Calculations on tetragonal Mg2VRh3 [P4/mmm] with r2SCAN yield an interband contribution to ε2 at 0.5 eV of 66, an interband contribution to ε2 at 0.75 eV of 50, an interband contribution to ε2 at 1 eV of 50, an interband contribution to ε2 at 1.25 eV of 36, an interband contribution to ε2 at 1.5 eV of 29 and an interband contribution to ε2 at 2 eV of 25.
With r2SCAN, we obtain for hexagonal Fe3C [P6_322] an interband contribution to ε2 at 0.5 eV of 58, an interband contribution to ε2 at 0.75 eV of 42, an interband contribution to ε2 at 1 eV of 35, an interband contribution to ε2 at 1.25 eV of 29, an interband contribution to ε2 at 1.5 eV of 26 and an interband contribution to ε2 at 2 eV of 22.